DFT results

crystal  symmetry  case  functional  theoretical minimum direct band gap [eV]
monoclinic SnPb3O4  Pm  biaxial ε_∥ = -1%, (001) plane  DFT (LDA)  1.406